- gaseous Cr(PF3)⁻, sextet, anion of: (trifluorophosphine)chromium: B2GP-PLYP-D3(BJ)//ωB97X-D3(BJ) electronic energy of the octet relative to the sextet 0.32 eV